- MgMnPt6 (P4/mmm): r2SCAN meta-GGA E_form -0.6 eV per atom
- MoNb₅Ta₂ (I4/mmm): r2SCAN meta-GGA E_form 0.0 eV per atom
- InZn₂NaTe₄ (I4̄2m): r2SCAN+rVV10 E_form -0.6 eV per atom
- RuCr₃Zr₂ (Cmcm): r2SCAN meta-GGA E_form -0.1 eV per atom